Computed values

matlockite-type BaFI in P4/nmm by DFT-r2SCAN (remark: doubtful) → hole mass (harmonic mean over directions) 1.022 m_e